DFT results

* W(N3)6 (P-3): DD-r²SCANH with spin-orbit coupling offset of the lowest direct gap above the band gap computed with DD-r²SCANH 0.01 eV
* Ba2As2O7 (C2/c): DD-r²SCANH with spin-orbit coupling offset of the lowest direct gap above the band gap computed with DD-r²SCANH 0.12 eV